DFT results

Calculations on AlIn₃P₂As₂ (Cm) with GGA-PBEsol yield a density of 4.771 g/cm³, a mean distance to the nearest neighbour of 2.490 Å, a lattice constant a of 15.40 Å, a lattice constant b of 4.146 Å, a lattice constant c of 14.36 Å and a β of the conventional cell of 117.7 °.

Calculations on VNb₂C (P6₃/mmc) with GGA-PBEsol yield a volume of 14 Å³ per atom.

With OFR2, we obtain for AgCuPd₆Ca₈ (Fmm2) a density of states within about 0.4 eV of the Fermi level of 0.366 states/eV per atom.

With PBE0, we obtain for AlCd₂AuTe₄ (I-42m) a calculated smallest direct gap of 1.868 eV.

Calculations on SrSiOSe₂ (P2₁2₁2₁) (fixed SrGeOSe₂ cell) with HSE06 yield a calculated smallest direct gap of 4.276 eV.

Calculations on Ag₃Pt₂ (I4/mmm) with HSE06 yield a bulk modulus of 144 GPa.

With GGA-PBEsol, we obtain for GeAs₂O₇ (P6₃/m) a mean electron effective mass of 0.46 electron masses.

With r²SCAN, we obtain for NiGaPb2O6 (R3) a lattice constant a of 5.431 Å, a lattice constant c of 14.06 Å, a density of 8.860 g/cm³ and a mean distance to the nearest neighbour of 2.048 Å.